| Compound | Space group | System | Theory | Specific surface energy [J/m2] |
|---|---|---|---|---|
| BiS₂(312̄) slab | No. 12 | outermost layer S, subsurface S and S | r2SCAN+rVV10 | 0.47 |
| Ce2Mo2C3 | C2/m | (100) surface, ending in half a plane of C over Ce | r2SCAN | 2.09 |
| BiPdHo(110) slab | No. 216 | outermost layer BiPdHo, subsurface BiPdHo | r2SCAN | 1.14 |
| Sr5In3 | I4/mcm | (112) surface, ending in half a plane of Sr over Sr | r2SCAN | 0.49 |
| In2O(PO4) | P-1 | (01-1) surface, ending in O over O | r2SCAN | 1.21 |
| Ga₄Pt₂Sc₃(010) slab | No. 12 | outermost layer Ga4Pt2Sc3, subsurface Ga4Pt2Sc3 | r2SCAN | 1.65 |
| KBe2B3O7 | C2/c | (11-2) surface, ending in KBeO over Be | r2SCAN | 0.61 |
| NiBiTeO₆(0001) slab | No. 163 | outermost layer half a layer of Bi, subsurface 3 O | r2SCAN | 0.69 |
| Zr2Fe3Si | P63/mmc | (10-10) surface, ending in Zr2Fe over 2 Fe | r2SCAN | 2.39 |
| BeK₂F₄(010) slab | No. 62 | outermost layer F, subsurface K₂BeF₂ | r2SCAN | 0.37 |
| GaRhY(100) slab | No. 62 | outermost layer Y, subsurface Ga | r2SCAN | 1.46 |
| Sr2CoWO6 | P21/c | (001) surface, ending in half a plane of Sr over O | r2SCAN+U | 1.31 |
| CuSrSb(0001) slab | No. 194 | outermost layer half a layer of Sr, subsurface CuSb | r2SCAN+rVV10 | 1.08 |
| NpPt | Cmcm | (001) surface, ending in NpPt over NpPt | r2SCAN | 1.29 |
| Ga2Al4O9 | P-3c1 | (10-10) surface, ending in O over Al2O2 | r2SCAN | 2.20 |
| CoScSi₂(001) slab | No. 63 | outermost layer Si, subsurface ScCo | r2SCAN | 1.73 |
| lecontite (NH₄NaSO₄·2H₂O) | - | (101) slab, outermost layer H (out of H₅NaO₂), subsurface H (out of HO), N, H, H₂O, O (out of HO), H₄NaO₂ (out of H₅NaO₂) and O | r2SCAN+rVV10 | 0.34 |
| Sc6Zr2O | C2/m | (100) surface, ending in Zr over Sc | r2SCAN | 1.41 |
| CsCl-type SrS(111) slab | - | outermost layer half a layer of S, subsurface Sr | r2SCAN | 0.57 |
| Al₂Au₂Sr(112) slab | No. 129 | outermost layer AuAl, subsurface Sr₂Au₂Al₂ | r2SCAN | 0.92 |
| La2NCl3 | Ibam | (011) surface, ending in La over Cl | r2SCAN | 0.54 |
| CsZn2HP2O8 | Cmce | (010) surface, ending in half a plane of CsH over O | r2SCAN | 0.38 |
| CuGa2AsSe2 | I-4m2 | (001) surface, ending in half a plane of Cu over Se | r2SCAN | 0.35 |
| Sr₂CaP₂O₈(0001) slab | No. 166 | outermost layer Sr, subsurface 3 O | r2SCAN | 0.64 |
| ordered W₀.₅Mo₀.₅Se₂(0001) slab | No. 164 | outermost layer Se, subsurface W, Se, Se and Mo | r2SCAN+rVV10 | 0.20 |
| double perovskite YBa₂SbO₆(110) slab | - | outermost layer 2 O, subsurface Ba₂YSbO₂ | r2SCAN | 1.62 |
| MgCaLiSiN₃(112̄) slab | No. 12 | outermost layer Li, subsurface MgSiN | r2SCAN | 1.24 |
| GaMnSm₃S₇(112̄0) slab | No. 173 | outermost layer Sm, subsurface SmS₂ | r2SCAN | 0.82 |
| ZnNa₂S₂(110) slab | No. 72 | outermost layer Na, subsurface S | r2SCAN | 0.51 |
| Zr₅CN₄(101̄1) slab | No. 166 | outermost layer half a layer of Zr, subsurface N, Zr, N, Zr and C | r2SCAN | 2.60 |
| double perovskite FeCoLa₂O₆(101̄4) slab | No. 148 | outermost layer 2 O, subsurface La₂CoFeO₂ | r2SCAN+U | 1.29 |
| C₅H₆O₆U(101̄) slab | No. 14 | outermost layer half a layer of O, subsurface H (out of HCO₂), O (out of UH₂C₃O₂), half a layer of H, UH₂C₃O (out of UH₂C₃O₂), CO, CO₂ (out of HCO₂), H, half a layer of O and H | r2SCAN+rVV10 | 0.39 |